With r2SCAN, we obtain for La3Rh7As4 [#12] a mean La Bader volume of 19.3 Å³, a mean Rh Bader volume of 18.1 Å³ and a mean As Bader volume of 17.2 Å³. With r2SCAN+rVV10, we obtain for Ba4RhCuZn2 [P-6m2] a R at λ = 450 nm of 50 %, a R at λ = 550 nm of 48 %, a R at λ = 633 nm of 55 % and a R at λ = 650 nm of 54 %. Calculations on RbMgCrCl6 [#149] with r2SCAN+U+rVV10 yield an avg. spin mag. moment per Cr (own + induced) of 3 Bohr magnetons. Calculations on Sr2BiInSe5 [#36] with r2SCAN+rVV10 yield a Bi 6s electron count per atom (filled states) of 2.0, a VBM-referenced center of mass of the occupied Bi 6s partial DOS of -10.02 eV, a Bi 6p electron count per atom (filled states) of 2.3, an In 5s electron count per atom (filled states) of 1.0, a VBM-referenced center of mass of the occupied In 5s partial DOS of -6.12 eV and an In 5p electron count per atom (filled states) of 1.7. Calculations on RhPtCuGa [F-43m] with r2SCAN yield a Ga 4s electron count per atom (filled states) of 1.2, an occupied Ga 4s band center relative to the Fermi level of -7.48 eV, a Ga 4p electron count per atom (filled states) of 2.3 and an occupied Ga 4p band center relative to the Fermi level of -4.35 eV. With r2SCAN, we obtain for monoclinic SrAl2Si2O8 [#15] an elastic stiffness constant C46 of 7.2 GPa. Calculations on AgAu2Zn2 [#12] with r2SCAN yield a nearest-neighbour spacing d(Zn–Zn) of 2.67 angstrom, an Au–Zn nearest-neighbor distance of 2.69 angstrom and an Ag–Zn nearest-neighbor distance of 2.76 angstrom. Calculations on BaCa2LaRu [#123] with r2SCAN yield a Ru-site Vzz of 11.2 ×10²¹ V/m², a ruthenium electric field gradient (EFG) asymmetry parameter of 0.00, a Ru quadrupolar coupling constant CQ (absolute value) of 125 MHz and a max. NQR freq. (Ru) of 37.4 MHz. Calculations on ZrPdCuAl [#216] with r2SCAN yield a ħω_p (intraband, unscreened) of 3.84 eV, a lowest plasmon frequency of 14.74 eV, an interband transition threshold of 0.42 eV, a localized surface plasmon resonance quality factor −ε1/ε2 at 633 nm of 0.08, a solar absorptance αs (opaque) of 49 % and a VLT (10 nm film) of 36 %. Calculations on TaCu5Zn4 [#123] with r2SCAN yield a volume-normalised absorption cross-section of a small spherical particle in water over 400–700 nm of 24 μm²/μm³ and a volume-normalised absorption cross-section of a small spherical particle in water over 700–1350 nm of 1.7 μm²/μm³. With r2SCAN, we obtain for Y2Ga3Al2 [#63] an enthalpy of formation of -0.56 eV per atom. With r2SCAN, we obtain for Sc5Ag [P4/mmm] a Sc 3d electron count per atom (filled states) of 1.9, an occupied Sc 3d band center relative to the Fermi level of -0.94 eV, an Ag 4d electron count per atom (filled states) of 9.7 and an occupied Ag 4d band center relative to the Fermi level of -5.24 eV. With r2SCAN, we obtain for Ca2IrCdN [P4/mmm] a volume-normalised absorption cross-section of a small spherical particle in water over 400–700 nm of 20 μm²/μm³ and a volume-normalised absorption cross-section of a small spherical particle in water over 700–1350 nm of 8.0 μm²/μm³. With r2SCAN, we obtain for NiRhCuSb [#216] an enthalpy of formation of -0.14 eV per atom. Calculations on MgIr2Al2 [#127] with r2SCAN yield an unscreened plasma frequency of 5.35 eV, a √⟨v_F²⟩ of 8.07 ×10⁵ m/s, a product of electrical resistivity ρ and carrier mean free path λ of 14.3 ×10⁻¹⁶ Ω m², a lowest Drude plasma frequency of 4.73 eV, a maximum Drude plasma frequency of 5.64 eV and a ρλ product along the best axis of 13.5 ×10⁻¹⁶ Ω m². With HSE06, we obtain for Ba2MnTe2F2 [#115] a calculated Eg of 2.70 eV. Calculations on C10H17O2PS [#5] with r2SCAN+rVV10 yield a density of states effective mass for electrons of 2.5 m_e, an effective conduction band density of states (300 K) of 1e+20 per cm³, a ΔE to next CB of 0.26 eV, a valence-band hole effective mass of 12 m_e, a hole DOS effective mass of 10 m_e and a valence band effective density of states Nv at room temperature of 8.5e+20 per cm³. With r2SCAN, we obtain for Ca7Rh2Au2 [#44] an average QTAIM charge of Ca of 1.26 e, an average QTAIM charge of Rh of -2.55 e and an average QTAIM charge of Au of -1.85 e. With HSE06, we obtain for KCe3S6 [#11] a maximum absolute site-projected moment within Ce spheres of 0.96 Bohr magnetons. Calculations on Hf6AlN [#148] with r2SCAN yield a ħω_p (intraband, unscreened) of 2.80 eV, a smallest principal Drude plasma energy ħω_p of 2.54 eV, a lowest plasmon frequency of 16.16 eV, a solar absorptance αs (opaque) of 45 %, a VLT (10 nm film) of 25 % and a hyperbolic window width of 0.00 eV. With r2SCAN, we obtain for Sc2SiSe [#63] a Sc 3d electron count per atom (filled states) of 2.0, an occupied Sc 3d band center relative to the Fermi level of -2.48 eV, a Si 3p electron count per atom (filled states) of 3.1, an occupied Si 3p band center relative to the Fermi level of -3.33 eV, a Se 4p electron count per atom (filled states) of 4.7 and an occupied Se 4p band center relative to the Fermi level of -4.68 eV. Calculations on BaLaCu2Sb2 [#164] with r2SCAN+rVV10 yield a real permittivity ε′ at 633 nm of 6.5 and an imaginary relative permittivity (2nk) at 633 nm of 23. With r2SCAN, we obtain for NASICON-type BaTi4(PO4)6 an electron band mass of 19.00 m_e. With r2SCAN, we obtain for Rb2ThUN4 [#10] a formation energy relative to the convex hull of 1 meV per atom, a cohesive energy of 5.18 eV per atom, a theoretical density of 7.56 g cm⁻³ and an E_form (SOC) of -1.199 eV per atom. Calculations on Rb3SrCd2Br9 [#164] with r2SCAN + SOC yield a magnitude of the valence-band spin splitting of 0.00 meV, a linear-in-k valence-band spin-splitting parameter of 0.00 eV Å, a spin-orbit-induced spin splitting in the conduction band of 0.00 meV and a spin-splitting coefficient αCB of 0.00 eV Å. With r2SCAN, we obtain for BaPt3Ge2 [#12] an enthalpy of formation of -0.70 eV per atom. Calculations on CuScTeO6 [#102] with r2SCAN yield a B/G ratio of 2.02, a longitudinal wave speed cL of 7.38 km s⁻¹, a sound velocity vT (shear mode) of 4.03 km s⁻¹, an average sound velocity of 4.49 km s⁻¹, a Debye temperature θD of 600 K and a lower limit of lattice thermal conductivity of 1.7 W/m·K. With r2SCAN, we obtain for Sr4GaON3 [#61] a N 2p electron count per atom (filled states) of 4.6 and a VBM-referenced center of mass of the occupied N 2p partial DOS of -1.55 eV. Calculations on CaAg4Sb2 [#166] with r2SCAN yield a K0 of 59 GPa. With r2SCAN, we obtain for VCrSi4 [#12] a calculated Eg of 0.00 eV. Calculations on LaCuGa [#187] with r2SCAN yield a Cu-site Vzz of 10.9 ×10²¹ V/m², a copper electric field gradient (EFG) asymmetry parameter of 0.00, a Cu quadrupolar coupling constant CQ (absolute value) of 58.0 MHz, a max. NQR freq. (Cu) of 29.0 MHz, a Ga-site Vzz of 10.0 ×10²¹ V/m² and a gallium electric field gradient (EFG) asymmetry parameter of 0.00. Calculations on TaNb6Ni6 [#166] with r2SCAN yield a g(EF) of 0.89 per eV per atom.